DFT results

With PET-MAD-S 1.6 (machine-learned potential), we obtain for trigonal Pd₂CuIn intermetallic (P3m1) (remark: without LO-TO splitting) a highest-frequency Γ mode without LO–TO splitting of 236 cm-1.
With PET-MAD-S 1.6 (machine-learned potential), we obtain for In4AlP3Sb2 (R3m) (remark: without LO-TO splitting) a highest-frequency Γ mode without LO–TO splitting of 354 cm-1.
With GFN1-xTB (tight binding), we obtain for trigonal ordered NbS₀.₅Se₁.₅ (P3m1) (remark: without LO-TO splitting) a highest-frequency Γ mode without LO–TO splitting of 317 cm-1.
With GGA-PBE, we obtain for monoclinic indium gallium aluminum antimonide InGa₂AlSb₄ (Cm) (remark: without LO-TO splitting) a highest-frequency Γ mode without LO–TO splitting of 303 cm-1.
With SevenNet-0+D3(BJ) (machine-learned potential), we obtain for a sheet of PbO (+1% uniaxial strain along a shortest lattice vector) (remark: without LO-TO splitting) a highest-frequency Γ mode without LO–TO splitting of 457 cm-1.
Calculations on trigonal calcium silver gallium antimonide CaAgGaSb₂ (P3m1) with SevenNet-0 (machine-learned potential) (remark: without LO-TO splitting) yield a highest-frequency Γ mode without LO–TO splitting of 149 cm-1.
With PET-MAD-S 1.6 (machine-learned potential), we obtain for a two-dimensional structure of carbon (+2% uniaxial strain in its plane, at right angles to a shortest lattice vector) (remark: without LO-TO splitting) a highest-frequency Γ mode without LO–TO splitting of 1358 cm-1.
With rev-vdW-DF2, we obtain for orthorhombic germanium monosulfide (+1.2% biaxial strain in the (100) plane) (remark: without LO-TO splitting) a highest-frequency Γ mode without LO–TO splitting of 317 cm-1.
With EAM (force field), we obtain for tetragonal NiAg₃ intermetallic (P4/mmm) (-1.5% uniaxial strain along [110], other dimensions held) (remark: without LO-TO splitting) a highest-frequency Γ mode without LO–TO splitting of 212 cm-1.
With GGA-PBEsol, we obtain for orthorhombic ordered Ge₀.₅Si₀.₅O₂ (Cmmm) (+2% uniaxial strain along [001], other dimensions held) (remark: without LO-TO splitting) a highest-frequency Γ mode without LO–TO splitting of 856 cm-1.
With r²SCAN, we obtain for orthorhombic CsGeI₂Br (Pmmm) (+1% biaxial strain in the (001) plane) (remark: without LO-TO splitting) a highest-frequency Γ mode without LO–TO splitting of 135 cm-1.
Calculations on trigonal ordered MoS₁.₅Se₀.₅ (P3m1) (-3% uniaxial strain along [1-100]) with PBE+D3(BJ) (remark: without LO-TO splitting) yield a highest-frequency Γ mode without LO–TO splitting of 466 cm-1.